Compound & Case & Functional & Remark & Principal ²⁵Mg hyperfine value (smallest in size) [MHz] & Principal ²⁵Mg hyperfine value (middle in size) [MHz] & Principal ²⁵Mg hyperfine value (largest in size) [MHz] \\
\hline
rock-salt MgO & oxygen vacancy defect, charge +1, spin 1/2, about Oh symmetry, nucleus: Mg with 5 O at 2.01 to 2.09 Å, with the most spin, mean of 6 alike & DFT-HSE06 & the isotropic part lacks core polarization & -8.91 & -8.91 & -13.0 \\